Within PBEsol on HSE06 geometries, a nearest-neighbor Cd_Ga–Mg_Ga pair in hexagonal GaN (charge 0, spin 1, about Cs symmetry, nucleus: Ga with 4 N at 1.90 to 1.95 Å, 3.98 Å from the atom with the most spin, mean of 2 alike) (remark: the isotropic part lacks core polarization) is found to have an isotropic ⁶⁹Ga hyperfine coupling a of -22.8 MHz and an axial ⁶⁹Ga hyperfine coupling b (A∥ = a + 2b) of 0.83 MHz.